{"compound": "RuSi", "space_group": "Pm-3m", "system": "molybdenum diffusing interstitially", "method": "r²SCAN", "remark": "not checked against measurements", "energy of the true interstitial above the lowest form, where it takes a host atom's site [eV]": 0.84}